First-principles data

Crystal, System, Method, Remark, Reaction energy (electronic) [eV], "Reaction free energy ΔG(T = 200 °C, p_i = 1 bar for each gas) [eV]", "Reaction free energy ΔG(T = 300 °C, p_i = 1 bar for each gas) [eV]", "Reaction free energy ΔG(T = 400 °C, p_i = 1 bar for each gas) [eV]"
reaction Cu(P(CH3)3)Cp(g) + 25/4 O2(g) → Cu(s) + P(CH3)3(g) + 5 CO2(g) + 5/2 H2O(g), -, RPBE//rev-vdW-DF2, "this method missed its lab check, putting depositions too far uphill", -26.28, -26.72, -26.84, -26.97
reaction W((CH3)3CN)2(N(CH3)2)2(g) + 12 H2O(g) → W(s) + 12 CO(g) + 27 H2(g) + 2 N2(g), -, RPBE//rev-vdW-DF2, "this method missed its lab check, putting depositions too far uphill", 23.23, -0.02, -3.64, -7.31
reaction RuH2(PF3)4(g) + AlH3(N(CH3)3)(g) → RuAl(s) + N(CH3)3(g) + 4 PF3(g) + 5/2 H2(g), -, RPBE//rev-vdW-DF2, "this method missed its lab check, putting depositions too far uphill", 0.19, -3.89, -4.66, -5.43
the reaction 5 Ti(CH3)2Cp2(g) + 3/2 Si3H8(g) → Ti5Si3(s) + 10 CpH(g) + 5 C2H4(g) + 3 H2(g) + 3/2 SiH4(g), -, RPBE//rev-vdW-DF2, "this method missed its lab check, putting depositions too far uphill", 4.16, -5.33, -7.15, -8.93
reaction Mo(PhMe)2(g) + 3 H2(g) → Mo(s) + PhMe(g) + 7/2 C2H4(g), -, rev-vdW-DF2, "this method missed its lab check, putting depositions too far uphill", 0.00, -0.75, -0.98, -1.20
reaction CoCp(CO)2(g) + 2 SiH3CH3(g) → CoSi2(s) + CpH(g) + 2 CO(g) + 3/2 H2(g) + 2 CH4(g), -, r²SCAN+rVV10//rev-vdW-DF2, "this method missed its lab check, putting depositions too far uphill", -0.46, -2.44, -2.84, -3.24
NiCl2(g) + HCHO(g) → Ni(s) + CO(g) + 2 HCl(g), -, r²SCAN+rVV10//rev-vdW-DF2, "this method missed its lab check, putting depositions too far uphill", -0.61, -1.24, -1.34, -1.44
"reaction of ZrI4(g) with 2 SiHCl3(g) and 4 H2(g) to give ZrSi2(s), 6 HCl(g) and 4 HI(g)", -, rev-vdW-DF2, "this method missed its lab check, putting depositions too far uphill", 7.47, 5.36, 4.95, 4.54
the reaction Ir(hfac)(CO)2(g) + 3 O3(g) + 9/2 H2(g) → Ir(s) + CF3CHO(g) + CO2(g) + 3 CO(g) + 3 O2(g) + CH4(g) + H2O(g) + 3 HF(g), hfac: hexafluoroacetylacetonate, RPBE//rev-vdW-DF2, "this method missed its lab check, putting depositions too far uphill", -11.61, -14.98, -15.77, -16.54
the reaction MoF6(g) + 3/2 H2(g) + NH3(g) → MoN(s) + 6 HF(g), -, optB88-vdW//rev-vdW-DF2, "this method missed its lab check, putting depositions too far uphill", 1.50, -0.13, -0.48, -0.83
reaction Ru(C6H6)(chd)(g) + 31/3 O3(g) → Ru(s) + 12 CO2(g) + 7 H2O(g), "chd: 1,3-cyclohexadiene", r²SCAN+rVV10//rev-vdW-DF2, "this method missed its lab check, putting depositions too far uphill", -83.18, -87.90, -88.98, -90.05
"reaction of Rh(CH2CHCH2)(CO)2(g) with 21/4 O2(g) to give Rh(s), 5 CO2(g) and 5/2 H2O(g)", -, rev-vdW-DF2, "this method missed its lab check, putting depositions too far uphill", -23.22, -23.45, -23.54, -23.62